Calculated properties

compound	case	theory	N-Mo bond distance at the defect site [Å]
c-In2O3	molybdenum-nitrogen pair (MoIn–NO), charge +2, C1 symmetry	RPBE at r2SCAN's lattice	1.764